Computed values

Within optB88-vdW//rev-vdW-DF2, H loss from cyclo[CH2CH2CH2CH2CH]* to the surface, giving cyclo[CH2CH2CH2CHCH]* + H*, on Ru(10-15) (remark: the same calculation in rev-vdW-DF2 missed its lab check) is found to have an activation barrier from the adsorbed reactant of 0.09 eV.
the reaction SiFI* → SiF* + I* on Si-terminated Mo3Si(110) was studied in r2SCAN+rVV10//rev-vdW-DF2 (remark: the same calculation in rev-vdW-DF2 missed its lab check), where its activation barrier from the adsorbed reactant equals 0.22 eV.
Within RPBE//rev-vdW-DF2, HN(CH3)2* → N(CH3)2* + H* on Mo(321) is found to have an activation barrier from the adsorbed reactant of 0.80 eV and an energy of the transition state relative to the gas-phase reactant of 0.09 eV.
Within optB88-vdW//rev-vdW-DF2, the dissociation of cyclo[CH(O)CH2CH2CHCHCH2CH2CH]* into COD* and O* on the Rh(111) surface (cod: 1,5-cyclooctadiene) (remark: the same calculation in rev-vdW-DF2 missed its lab check) is found to have an activation barrier from the adsorbed reactant of 0.77 eV.
Within RPBE//rev-vdW-DF2, the fragmentation of surface-bound SiI3OCH(CH2N(CH3)2)(CH3) into SiI3 and 1-dimethylamino-2-propanolate (dmap) adsorbates on NiSi2(111) with silicon termination (dmap: 1-dimethylamino-2-propoxide) (remark: only an estimate, as no saddle converged; the reactant is unbound in this method, so this means little) is found to have an activation barrier from the adsorbed reactant of 0.54 eV.
the transfer of one hydrogen atom from adsorbed CH3C(CH2)CH3 to the Mo/N-terminated β-Mo2N(001) surface to leave adsorbed CH3C(CH2)CH2 was studied in optB88-vdW//rev-vdW-DF2 (remark: the same calculation in rev-vdW-DF2 missed its lab check), where its activation barrier from the adsorbed reactant equals 0.46 eV and its energy of the transition state relative to the gas-phase reactant equals -0.98 eV.
IrH(CO)3* → IrH(CO)2* + CO* on Ir(111) was studied in optB88-vdW//rev-vdW-DF2 (remark: the same calculation in rev-vdW-DF2 missed its lab check), where its activation barrier from the adsorbed reactant equals 0.00 eV.
the reaction Ti(CH3CH(CH3)O)3(NH)* → Ti(CH3CH(CH3)O)3N* + H* on N/Ti-terminated TiN(100) was studied in r2SCAN+rVV10//rev-vdW-DF2 (remark: the same calculation in rev-vdW-DF2 missed its lab check), where its activation barrier from the adsorbed reactant equals 1.50 eV.
cyclo[CCH2CHCHCHCHCHCH]* → cyclo[CCH2CCHCHCHCHCH]* + H* on Si-terminated PtSi(011) (b < a < c) was studied in RPBE//rev-vdW-DF2, where its activation barrier from the adsorbed reactant equals 1.51 eV.
SiH3N(CH3)2* dissociation to SiH2N(CH3)2* + H* over Si-terminated TiSi(210) (lattice constants b < c < a) was studied in r2SCAN+rVV10//rev-vdW-DF2 (remark: the same calculation in rev-vdW-DF2 missed its lab check), where its activation barrier from the adsorbed reactant equals 0.11 eV and its energy of the transition state relative to the gas-phase reactant equals -1.61 eV.
*CH3CH(CH3)NCH → *CH3C(CH3)NCH + *H on the Ni/Si-terminated NiSi(111) facet was studied in optB88-vdW//rev-vdW-DF2 (remark: the same calculation in rev-vdW-DF2 missed its lab check), where its activation barrier from the adsorbed reactant equals 1.03 eV.
Within r2SCAN+rVV10//rev-vdW-DF2, the reaction SiCl3* → SiCl2* + Cl* on Co/Si-terminated CoSi2(110) (remark: the same calculation in rev-vdW-DF2 missed its lab check) is found to have an activation barrier from the adsorbed reactant of 0.13 eV.